SrMgPd (P4/nmm)
functional: r²SCAN
imaginary part of the dielectric constant due to interband transitions at 0.5 eV: 61
imaginary part of the dielectric constant due to interband transitions at 0.75 eV: 34
imaginary part of the dielectric constant due to interband transitions at 1 eV: 43
imaginary part of the dielectric constant due to interband transitions at 1.25 eV: 36
imaginary part of the dielectric constant due to interband transitions at 1.5 eV: 20
imaginary part of the dielectric constant due to interband transitions at 2 eV: 8.7